compound  space group  system  method  remark  result
SnO2  P42/mnm  rutile-type structure, in shear on (110) along [001], other stresses relaxed  DFT-PBEsol  -  true shear stress at a shear strain of 1.4% 1.25 GPa; true shear stress at a shear strain of 3.5% 3.12 GPa; true shear stress at a shear strain of 7% 6.18 GPa; true shear stress at a shear strain of 10.5% 9.13 GPa; true shear stress at a shear strain of 14% 11.9 GPa; true shear stress at a shear strain of 17.5% 14.3 GPa
bilayer of a-HfO2 on top of a-In3GaZn2O8  -  Hf atom (bonded to 6 O at 2.00 to 2.33 Å; 2.2 Å from the defect's centre; at the interface) at an O vacancy (charge +2; 0.1 Å into the amorphous HfO2 from the interface) in a stack  HSE06 ΔSCF  atoms' shifts narrowly missed their lab check; one small model of the interface; includes a wider rearrangement of the stack; atoms move off their sites; the frozen core made Hf's shifts 21% too large in test molecules  Hf 4f core-level shift with respect to the mean binding energy in the interior of a-HfO2 without the defect 0.32 eV
amorphous mixed oxide of indium, gallium and zinc in the atomic proportions 1:3:6  -  O atom (bonded to 4 Zn; 3.57 Å from the defect) at an O vacancy (charge 0; the missing O was bonded to 1 Ga and 3 Zn; nearest metals Zn at 1.7 Å, Zn at 1.7 Å, Zn at 1.9 Å, Ga at 2.1 Å and Ga at 3.3 Å)  DFT-r2SCAN  not checked against measurements; a learned potential made the glass; with the core hole its sign may differ  ΔE_B(O 1s, initial state) with respect to the pristine-film O average -0.17 eV; ΔE_B(O 1s, initial state) with respect to the same site in the defect-free cell -0.01 eV
Si at the Σ5 (001) twist grain boundary in fcc Al  -  substitutional at the most open Al site, one solute per 0.80 nm²  DFT-r2SCAN  this method missed its lab check  segregation energy relative to a substitutional site in bulk Al (negative = favorable segregation) 0.05 eV
the aqueous cleavage of the Si-N bond of SiF3-NHBH2 (a cluster model of SiBN) by water (helped by H3PO4)  -  3 further explicit waters, etchant at 1 mol/L, associative path  ωB97M-V/SMD//B3LYP-D4  this method missed its lab check; ωB97M-V's Si-N barriers are far below those from measured etch rates  ΔG‡ at 25 °C (maximum rise in G from the reactants or any prior minimum) 68.4 kJ/mol; log10 of the per-bond transition state theory rate in s⁻¹ at 25 °C in 1 M etchant 0.8; log_10 of the per-bond second-order Eyring rate constant (M⁻¹ s⁻¹) at 25 °C in the dilute limit 0.8
rutile-phase TiO2 containing 2 La in place of Ti and 1 vacant O site per 8 formula units  -  lowest-energy arrangement considered, (101) film with in-plane lattice parameters fixed to those of SnO2, SG P1, axes as in ideal rutile  r2SCAN+rVV10  not checked against measurements; the rutile cell is probably only metastable; the rutile cell is partly reconstructed; for one orientation of the dopants; the film keeps a shear from its dopants' order; undoped rutile TiO2 comes out much too soft; includes local shifts around the defects  polarization estimated from nominal ionic charges 11.8 μC/cm2
bare hexagonal La2O3(0001)  -  ordered monolayer of the carboxylic acid C5H10O2 (R-COOH → RCOO* + H*, R = butyl, H* on a surface anion), molecular coverage 4.99 nm⁻², 2 per periodic cell  rev-vdW-DF2  this kind of calculation missed its lab check; includes a rearrangement of the surface  monolayer thickness (top atom of the uncoated surface to top atom of the molecules, excluding H) 6.2 angstrom
a-Si3N4 with coverages of 4.3 nm⁻² for F and 4.3 nm⁻² for NH  -  etch step (*N)2(*NH)SiF + CHF3(g) → (*N)2SiF2 + *NH(CHF2) (CHF3 breaking the Si-N back bond (to *NH)), Si center, neighbors before reaction F (1.59 Å), N (1.69 Å), N (1.80 Å) and N (1.84 Å), scission of the 1.69 Å bond, 1.16 nm² cell  r2SCAN+rVV10  its edge-sharing tetrahedra may be unusually reactive; one patch of a glass that a learned potential made; one site of one small amorphous model; other bonds change too; the surface is metastable, as it has a lower form  zero-point energy correction to the reaction energy relative to the separated reactants 0.02 eV
a Se vacancy near the interface of amorphous Al2O3 on monolayer WSe2  -  1.6 Å into the monolayer WSe2 from interface 1, at a site bonded to 3 W  HSE06+D3(BJ)  one site in one model; one charge is only metastable; includes a wider rearrangement of the stack; this method missed its lab check  (-1/-2) charge transition level above the VBM of monolayer WSe2 1.86 eV; adiabatic (-1/-2) trap level below the monolayer WSe2 conduction band -0.11 eV; -1/-2 CTL referenced to the VBM of amorphous Al2O3 4.29 eV; depth of the (-1/-2) defect level below the conduction band edge of amorphous Al2O3 1.15 eV
Mo (molybdenum)  No. 229  freestanding 4.91-nm-thick (110)-oriented thin film, 22 atomic layers thick, [1-1-1] transport direction, T = 300 K  PBEsol on rescaled r2SCAN geometries  not checked against measurements  ballistic conductance per unit width 81.1 G₀/nm; G_ballistic/A 1.29 ×10¹⁵ S/m²; ballistic conductance per area normalized to the bulk value 0.999; σ/σ_bulk in the constant relaxation time approximation with τ = τ_bulk 0.903
amorphous In-Zn oxide (In:Zn = 1:1)  -  O atom (bonded to 3 In and 1 Zn; to 2 In and 1 Zn without the defect; 3.82 Å from the defect) at an O vacancy (charge 0; the missing O was bonded to 1 In and 3 Zn; nearest metals In at 1.9 Å, Zn at 2.0 Å, Zn at 2.3 Å, Zn at 2.4 Å and In at 2.9 Å)  LAK on r2SCAN geometries  such values missed their lab check; a learned potential made the glass; it may ionize in a larger cell  C_Q (e²qQ/h) of ¹⁷O 2.76 MHz
homogeneous gas-phase protolytic reaction between Nb(CH3O)5 and HCOOH producing Nb(CH3O)4(HCOO) and CH3OH  -  -  r2SCAN-D4//ωB97X-D3(BJ)  the same calculation in ωB97M-V missed its lab check on transition metals' reaction enthalpies  enthalpy of reaction at 298 K -47.9 kJ/mol
gaseous SiH(NEt2)  -  name: (diethylamido)hydridosilicon  G0W0@ωB97X-D3(BJ)//ωB97X-D3(BJ)  not checked against measurements  binding energy of occupied level 14, counted from the highest, with levels of like energy grouped 21.1 eV; binding energy of occupied level 15, counted from the highest, with levels of like energy grouped 23.3 eV; binding energy of occupied level 16, counted from the highest, with levels of like energy grouped 24.6 eV; binding energy of occupied level 17, counted from the highest, with levels of like energy grouped 28.0 eV
Cl + SiH(CH3)3 → HCl + SiH(CH2)(CH3)2 (abstraction, gas phase)  -  -  transition-state theory with Eckart tunneling on r2SCAN-D4//ωB97X-D3(BJ)  -  log₁₀ of the second-order rate constant (cm³ molecule⁻¹ s⁻¹) in the infinite-pressure limit at 100 °C -9.3; log₁₀ of the second-order rate constant (cm³ molecule⁻¹ s⁻¹) in the infinite-pressure limit at 200 °C -9.3; log₁₀ of the second-order rate constant (cm³ molecule⁻¹ s⁻¹) in the infinite-pressure limit at 300 °C -9.3; log₁₀ of the second-order rate constant (cm³ molecule⁻¹ s⁻¹) in the infinite-pressure limit at 400 °C -9.3
GaN(0001) at θ(Cl) = 0.75 ML with respect to top-layer Ga  -  etch step *GaCl + HCl(g) → *GaCl-Cl + H (on 1 N), where Cl is shared with Ga and Ga (HCl splitting its H-Cl bond), Ga site with initial d(Ga–N) = 1.94, 1.95, 1.97 Å and d(Ga–Cl) = 2.17 Å, 1.05 nm² supercell  r2SCAN+rVV10  the polar slab has an unscreened field; the saddle covers only a later part of the step  Bader charge of the reacting N at the TS -1.59 e; Bader charge of the reacting Ga at the TS 1.67 e; Bader charge of the reacting Cl at the TS -0.49 e; Bader charge of the reacting H at the TS 0.38 e
initially bare Ta(110), after adsorbing 6.5 O per nm²  -  reaction O(g) → O(surface), 0.92 nm² cell  r2SCAN+rVV10  this method missed its lab check  mean ΔE_rxn from zero up to this coverage -8.15 eV
Zn diffusion along the Σ13 (320)[001] symmetric tilt grain boundary in fcc Cu  -  -  DFT-PBEsol  the same calculation in r2SCAN missed its lab check  sum of migration energy along [001] and any defect formation energy 0.86 eV; sum of migration energy along [2-30] and any defect formation energy 1.53 eV
zinc-blende ZnS  F-43m  P on S's site, charge -1, atom: S with 4 Zn at 2.31 to 2.38 Å, 3.8 Å from the defect  DFT-r2SCAN  -  ground-state partial charge on sulfur from Bader analysis -0.94 e; shift in the QTAIM atomic charge of S from its value in the defect-free crystal 0.00 e
amorphous InGaZnO4  -  O atom (neighbours Ga at 1.87 Å (which has 4 O), In at 2.09 Å (6 O), In at 2.22 Å (6 O)), defect-free, quenched sample 8, 1 eV broadening, energy scale calibrated to ZnO's measured peak  r2SCAN with half a core hole  not checked against measurements; a learned potential made the glass  O K-edge XANES peak height (absolute cross section, peak 1 of 2) 0.76 Mb; O K-edge XAS peak cross-section (peak 2 of 2) 1.18 Mb
monocation [Ca(HSO4)(H2O)7]⁺ in water solution  -  square antiprismatic, singlet, ligand bound by 1 sulfuryl O, protonated at sulfuryl O; ligand, in any protonation state: sulfate  ωB97M-V/SMD//B3LYP-D4 with no outer waters  -  q_IAO(Ca) 1.75 e; intrinsic atomic orbital charge on the hydrogen sulfate ligand -0.98 e; average H2O ligand charge (IAO) 0.03 e; most positive H atomic charge (IAO) 0.431 e
zincite (zinc monoxide)  -  copper-lithium pair (CuZn–LiZn), charge 0, spin 1, about Cs symmetry, nucleus: O with 1 Cu at 1.85 Å, 2 Zn at 1.97 Å and 1 Li at 2.17 Å, 1.85 Å from the atom with the most spin  PBEsol on HSE06 geometries  -  isotropic hyperfine parameter a for ¹⁷O -9.91 MHz; A_dip(¹⁷O) (A∥ = A_iso + 2A_dip) -14.5 MHz; ¹⁷O C_Q -2.64 MHz; spin density integrated over the atom's Voronoi cell 0.259 electrons
diffusion of Sn along the Cu(111)–Ti(0001) coincidence boundary  -  heterointerface cell of 4:3 surface cells at 30°, Ti lattice strained to fit by -0.6% and -0.6%  DFT-PBEsol  the same calculation in r2SCAN missed its lab check; an idealized interface; may depend on the cell's width  energy barrier for migration along [-101] of the pair formed by Sn on a Cu site and a Cu vacancy 0.89 eV; energy barrier for migration along [1-21] of the pair formed by Sn on a Cu site and a Cu vacancy 0.89 eV
reaction Ni(acac)2* → Ni(acac)* + acac* on Ni/Si-terminated NiSi(111) precovered with 2.6 H per nm²  -  1.54 nm² cell, acac: acetylacetonate  rev-vdW-DF2  this method missed its lab check on clean surfaces' barriers; the layer rearranges into a higher form than its reference, and a lower one may exist; the path may rise further; only an estimate, as no saddle converged; DFT didn't follow the whole path  forward activation barrier from the adsorbed reactant 0.70 eV; saddle-point energy with respect to the gaseous reactant -1.79 eV
hydroxylated β-Ga2O3(010), with 5.8 terminal OH and 5.8 bridging OH per nm²  -  Cl atom (bonded to Ga of the surface; accepting 3 H bonds from O) of reacted SiMe3Cl (split into C3H9Si (on O) and Cl (on Ga)), coverage 0.73 per nm²  HSE06 ΔSCF on r2SCAN+rVV10 geometries  its lab check passed, but had no case like this; other products may be lower  Cl 2p3/2 binding energy (referenced to the vacuum level of the adsorbate-free surface, calibrated to one measured line) 203.40 eV
reaction Ru(C6H6)(chd)* + O* → Ru(chd)* + cyclo[CH(O)CHCHCHCHCH]* on Ru(0001) precovered with 7.5 O per nm²  -  1.59 nm² cell, chd: 1,3-cyclohexadiene  harmonic transition-state theory on RPBE//rev-vdW-DF2  the path may rise further; only an estimate, as no saddle converged; may be too fast, as any rise to the separated fragments isn't counted  log10 of the forward rate constant in site⁻¹ s⁻¹ at 200 °C and unit coverages 0.1; log10 of the forward rate constant in site⁻¹ s⁻¹ at 300 °C and unit coverages 2.1; log10 of the forward rate constant in site⁻¹ s⁻¹ at 400 °C and unit coverages 3.6
hydroxylated m-HfO2(-111) with 2.3 terminal and 2.3 bridging OH groups per nm²  -  band of the bend of OH bonded to two Hf (the higher in wavenumber of 2 such; one mode per cell) at the reacting site before the step O-H* + Ru(EtCp)(dmpd) → O-Ru(EtCp)* + Hdmpd (dmpd = 2,4-dimethylpentadienyl), 1.3 nm² surface cell  rev-vdW-DF2  not checked against measurements  infrared intensity per cell for polarization perpendicular to the surface 0.2 km/mol
threefold-coordinated Si atom (Si_2O≡Si•) near the interface of La-doped HfO2/SiO2 on Si(001)  -  0.5 Å into the Si from interface 1, the upper (001) face of Si against SiO2, total charge +1, reaction: Si-H → bare Si + H in a nearby bond  r2SCAN + harmonic transition-state theory  one path at one site in one model; only H's modes are counted; no tunnelling; the same calculation in HSE06 missed its lab check  reverse H/D kinetic isotope effect at 125 °C 1.8; reverse H/D kinetic isotope effect at 400 °C 1.6
the reaction H2O* → OH* + H* on Rh(211) precovered with 7.5 O per nm²  -  1.07 nm² cell  optB88-vdW//rev-vdW-DF2  not checked against measurements  energy change of the surface reaction, each species adsorbed on its own 0.21 eV
clean Si(111)-(2×2) with adatoms  -  reaction GeH3SiH3(g) → GeH2SiH3* + H* (dissociative adsorption; GeH2SiH3 goes to the Si adatom and H to the Si rest atom) at an adatom and the nearest rest atom (bare Si and bare Si), 1.54 nm² supercell  transition-state theory on r2SCAN+rVV10  this method missed its lab check on barriers  log k (base 10, s⁻¹) referenced to the adsorbed state, T = 800 °C 11.1; log k (base 10, s⁻¹) referenced to the adsorbed state, T = 1000 °C 11.3
a-InGaO (In:Ga = 2:1)  -  Ga atom (bonded to 4 O; 3.54 Å from the defect) at an O vacancy holding two H (charge 0; as two H on metals; the missing O was bonded to 2 In and 1 Ga; nearest metals Ga at 1.9 Å, In at 2.0 Å, In at 2.1 Å, In at 3.4 Å and In at 3.8 Å)  HSE06 on r2SCAN geometries  such values missed their lab check; a learned potential made the glass; the structure isn't a minimum in HSE06; includes a lasting rearrangement of the glass; the sign means little, as η is near 1  NQCC C_Q for Ga-71 -19.3 MHz
corundum (aluminum(III) oxide)  -  chlorine-zinc pair (ClO–ZnAl), charge +1, spin 1/2, about C1 symmetry, nucleus: Al with 6 O at 1.82 to 2.01 Å, 1.87 Å from the atom with the most spin  DFT-HSE06  -  aluminum-27 nuclear quadrupole coupling eQV_zz/h -2.99 MHz; EFG asymmetry parameter η 0.72; spin density integrated over the atom's Voronoi cell -0.009 electrons; s-projected spin magnetization within the atom's PAW sphere -0.003 electrons; net p-electron spin within the atom's projector augmented-wave sphere -0.005 electrons; N_d↑ − N_d↓ in the atom's PAW sphere -0.001 electrons
Si0.5Ge0.5(100)-(2×1), with one Cl on each dimer atom  -  one impact of a neutral 50 eV Ar atom, incident at 55° from the normal, on a line that passes 1.64 Å from Cl 2.0 Å above the top and 1.44 Å from Cl 1.9 Å above the top, slab at 0 K  r2SCAN molecular dynamics  not checked against measurements; a longer run might end differently; one trajectory, not a mean  number of ruptured slab bonds left unhealed between the remaining atoms after relaxation 3; newly formed bond count in the slab among the atoms that remain, after relaxation 3